Calculated properties

S substituting for Ru at the Σ5 (310)[001] symmetric tilt grain boundary in CsCl-type RuAl, one solute atom per 0.84 nm² | GGA-PBEsol (remark: not checked against measurements) | Δ(2γ_int) per solute atom in the Rice-Wang model, solute at its most stable site on either fracture surface (negative = embrittling) -1.87 eV